Computed values

Rb4RaSrAg2 (space group R3m, rhombohedral) was studied in r²SCAN+rVV10, where its net magnetization equals 0.00 μB per atom.

Cs2K7O3I3 (space group P4/mmm) was studied in r²SCAN+rVV10, where its ΔH_f equals -1.42 eV/atom.

K2MgBi6 (space group P-3m1) was studied in r2SCAN, where its net magnetization equals 0.00 μB per atom.

Within HSE06, NaAcS2 (space group R-3m, rhombohedral) is found to have a ΔH_f of -2.01 eV/atom.

Within r²SCAN+rVV10, averaged at 300 K, RbScZnPo3 (space group Cmcm, orthorhombic) is found to have an average effective mass of holes of 0.27 m_0.

ScBeB (space group P6_3/mmc, hexagonal) was studied in r²SCAN, from the optical spectrum, where its plasma frequency of the Drude term equals 3.84 eV.

Within HSE06, Li10N3Br (space group P-6m2, hexagonal) is found to have a ΔH_f of -0.58 eV/atom.

Within HSE06, MgCd(SeCN)4 (space group P-1) is found to have a calculated band gap E_g of 3.63 eV.

Mn2ZnGa (space group I4/mmm) was studied in r2SCAN, where its crystal density equals 7.24 g/cc.

SrBe3O4 (space group R3, rhombohedral) was studied in r²SCAN, of the electrons alone, at long wavelengths, where its optical refractive index equals 1.732 and its birefringence δ equals 0.022.

Within r2SCAN, Cs2TiN2 (space group Ibam) is found to have a ΔH_f of -0.78 eV/atom.

Tc3Al (space group P63/mmc) was studied in linear response in PBEsol, where its dimensionless e-ph coupling constant equals 1.20.

La3NiN (space group Pnma, orthorhombic) was studied in PBEsol, where its current spin polarization P (majority minus minority) equals 0.0 %.

ordered Si3I0.5Br0.5 (space group P2/m, monoclinic) was studied in r²SCAN+D4, where its ΔH_f equals -0.16 eV/atom.

Within r2SCAN, CaSnN2 (space group Pna21) is found to have a crystal density of 4.70 g/cc, a decomposition energy ΔE_d (compound minus competing phases) of 25 meV atom⁻¹ and a cohesive energy of 4.31 eV/atom.

thallium chloride (TlCl) (space group Cmmm, orthorhombic) was studied in r²SCAN+rVV10, where its net magnetization equals 0.00 μB per atom.

Within isotropic Eliashberg theory in r²SCAN, Sc4CS2 (space group Cmmm, orthorhombic) is found to have a T_c (iso. Eliashberg, r2SCAN) of 0.0 K.

Within HSE06+D3, Ca2MgAsI3 (space group P3m1) is found to have a calculated band gap E_g of 1.92 eV.

Within derived from perturbation theory for the dielectric response (r²SCAN), PdGeS (space group P2_13, cubic) is found to have a greatest of the three principal refractive indices of 5.01 and an average Pd BEC of -2.00 e.

Within r2SCAN, indium(I) tetrafluoroborate (InBF4) (space group Pnma, orthorhombic) is found to have a ΔH_f of -2.73 eV/atom.

CsRbHfF6 (space group F-43m, cubic) was studied in r2SCAN, where its atomic volume equals 20.5 Å3/atom.

TlIF4 (space group I4/mcm, tetragonal) was studied in HSE06, where its ε_inf equals 2.58, its wavenumber of the lowest optical phonon at the Γ point equals 27 cm⁻¹ and its ω_max(Γ) with LO–TO splitting equals 533 cm⁻¹.

Within HSE06, Rb2KBiF6 (space group C2/m, monoclinic) is found to have a calculated min. direct gap of 6.36 eV, a crystal density of 4.15 g/cc and a decomposition energy ΔE_d (compound minus competing phases) of 6 meV atom⁻¹.

Within Boltzmann equation in r²SCAN, CaCo2PtO6 (space group C2/m, monoclinic) (temperature: 300) is found to have a κ_l,avg (300 K, phonon BTE, r2SCAN) of 20.94 W m-1 K-1 and a Wigner coherence term as a fraction of the total lattice thermal conductivity at 300 K (r2SCAN, Boltzmann transport) of 1 %.

Ra3BaPt2 (space group P3m1) was studied in isotropic Eliashberg theory in PBEsol, where its superconducting T_c within the isotropic approximation to Eliashberg theory equals 0.0 K.

Within r2SCAN, CsRb2LuF6 (space group Fm-3m) is found to have a net magnetization of 0.00 μB per atom.

Within anisotropic Eliashberg theory in PBEsol, Ta4GaC3 (space group R-3m, rhombohedral) is found to have a T_c (aniso. Eliashberg) of 4.1 K.

Within HSE06, normal spinel magnesium indium sulfide is found to have a calculated min. direct gap of 2.75 eV.

HgGe(BO3)2 (space group R-3) was studied in r2SCAN, where its hole effective mass in the heaviest direction equals 8.69 m_0, its splitting between the top two valence bands at the VBM equals 0.72 eV, its minimum direct CB1–CB2 splitting near the CBM equals 3.19 eV and its smallest energy separation to the next band among states near the valence band maximum equals 0.15 eV.

Within r2SCAN, Gd2UO6 (space group Immm, orthorhombic) is found to have a net magnetization of 0.00 μB per atom.

Within r2SCAN, NbSiS4 (space group P-3m1) is found to have a spectral width of the hyperbolic region of 0.44 eV, a CIE 1976 a,b chroma of 7, a L* of 47, an a* of 1, a colour coordinate b* of -7 and a smallest principal value of ħω_p of 0.19 eV.

monoclinic InGaO3 (space group C2/m) was studied in DD-r²SCANH with spin-orbit coupling, where its calculated band gap E_g equals 4.65 eV. In experiments on it, the band gap is 3.3 eV (β-Ga2O3 type, approximate).